Computed values

YAlSbAsO8 (space group I-4m2, tetragonal) by PBEsol (remark: without LO-TO splitting) => top zone-centre optical mode 944 cm⁻¹
TiNbZn2 (space group P4/mmm, tetragonal), +2% uniaxial deformation along [100], cell otherwise fixed by HSE12 (remark: without LO-TO splitting) => top zone-centre optical mode 283 cm⁻¹